Simulation summary

free-standing (110) slab of polar orthorhombic (Pca21) HfO2 with 8 cation layers, polar axis: c, adsorbed H2O: 1 per face, cell area: 36 Å² by r²SCAN on r²SCAN+rVV10 geometries (remark: not checked against measurements; sensitive to the arrangement of H) -> absolute value of the vacuum-level discontinuity across the film 0.00 eV